Simulation summary

| Crystal | System | Theory | Remark | Result |
|---|---|---|---|---|
| the reaction Ru(CH2CHCH2)2* + O* → Ru(CH2CHCH2)* + CH2CHCH2O* on Ru(0001) | - | RPBE//rev-vdW-DF2 | the path may rise further; a lower path, on which other bonds change too, may exist; the barrier may be far too high, as the path may not begin at the reactant's lowest pose; only an estimate, as no saddle converged | E_a relative to separately adsorbed reactants 1.37 eV |
| bare Ru(0001) versus methylated amorphous SiO2 (a model of SiOCH), with 2.8 Si-CH3 and 1.4 OH per nm² | initial uptake of bis(ethylcyclopentadienyl)ruthenium after the inhibitor trimethylamine (100 Pa; a layer with a one-molecule gap in each cell wherever it stays), precursor at 10 Pa | transition-state theory on r²SCAN+rVV10 (no better than guessing on published processes) | this method missed its lab check on sticking probabilities; first steps on ideal surfaces, not a film's selectivity; one patch of a glass that a learned potential made; the limits are for a further step that takes 1 s or no time; the slab may have a lower form; this approach missed its lab check on selectivity; uptake on Ru(0001) may be too high; uptake on SiOCH may be too high | lower estimate of log10 of the relative uptake rate, Ru(0001) vs. SiOCH, at T = 150 °C 18.8; upper limit of log10 of the uptake rate on Ru(0001) over that on SiOCH at 150 °C 22.8 |
| gas-phase dissociative ionization e⁻ + IrCp(CO) → IrCp⁺ + CO + 2 e⁻ | - | B2GP-PLYP-D3(BJ)//ωB97X-D3(BJ) | not checked against measurements; a ground state's spin is unsure | thermochemical threshold at 0 K 9.44 eV |
| otherwise clean germanium (001)-(2×1) surface | reaction H* + H* → H2(g) (recombinative desorption) at neighbouring atoms of two dimers in one row (Ge-H and Ge-H), 2.56 nm² supercell | r²SCAN+rVV10 | - | ΔZPE‡ -0.11 eV; ZPE correction to the reaction energy, with separated products as the final state -0.13 eV |